scheelite-type BaMoO4 (I41/a, #88), uniaxially strained by +2.4% along [100] | r²SCAN | energy difference ΔE with respect to the unstrained lattice 1.546 meV per atom | axial stress under uniaxial loading (tensile positive) 1.257 GPa
ScAlN2 (P4/mmm), +3.6% biaxial strain in the (001) plane, other dimensions held | LDA | energy difference ΔE with respect to the unstrained lattice 40.77 meV per atom | mean in-plane stress σ_∥ (positive = tensile) 16.72 GPa
Cu2CdTiS4 (I-42m, #121), uniaxially strained by -1.5% along [100] | GGA-PBEsol | energy difference ΔE with respect to the unstrained lattice 0.486 meV per atom | axial stress under uniaxial loading (tensile positive) -0.525 GPa
CaZrIr2 (P4/mmm, #123), (001) in-plane biaxial strain of -4.5% | SOGGA | energy difference ΔE with respect to the unstrained lattice 57.22 meV per atom | mean in-plane stress σ_∥ (positive = tensile) -10.99 GPa